DFT results

- BaAg2GaGe [P4/nmm]: DFT-LDA enthalpy of formation -0.36 eV atom⁻¹
- monoclinic Ta4Nb2Si2C7P [#6], near configuration: GGA-PBEsol density of states N(E) averaged over approximately EF ± 0.4 eV 0.313 states/eV per atom
- monoclinic Ba2Cu3AgO4 [#12]: GGA-PBEsol calculated band gap 1.50 eV
- tetragonal Pd4Au3Al [#139]: HSE calculated band gap 0.00 eV
- 6H-carborundum, substitutional nickel on the silicon site (site 3 of 3), 1 of 24 replaced: DFT-LDA (remark: doubtful: the moment doesn't fit the electron count, so bands are partly filled on this k-mesh) total spin magnetic moment of the cell 0.867 μB, maximum local spin moment 0.407 μB
- monoclinic MnRhBi3 [#12], substitutional zinc on the manganese site (10-fold site), 1 of 6 replaced: AM05 density of states N(E) averaged over approximately EF ± 0.4 eV 0.527 states/eV per atom, spin polarisation of the electronic states near the Fermi level -7.08 %, total spin magnetic moment of the cell 19.73 μB, maximum local spin moment 4.060 μB
- AgC4NH3I [P-1], neutral C vacancy (site 4 of 4), 60-atom cell, from the pure elements: rVV10 defect formation energy 3.25 eV
- Ta2VRu5 [Pbam], neutral Ta-on-V antisite, 32-atom cell, from the pure elements: GGA-PBEsol defect formation energy -0.05 eV
- Tl2MoO4 [C2]: HSE calculated largest energy gap near the Fermi level 4.457 eV, calculated highest occupied to lowest unoccupied eigenvalue gap 4.457 eV
- trigonal Rb2MgCrH6 [#164]: GGA-PBEsol magnetic moment per atom 0.20 μ_B/atom
- Pb7Bi4Se13 [P-1], neutral Se-on-Bi antisite (site 1 of 2), 48-atom cell, from the pure elements: MACE-MPA-0 (machine-learned potential) defect formation energy 1.56 eV
- orthorhombic SrBiCuS2Se [#63]: MN15 calculated band gap 3.74 eV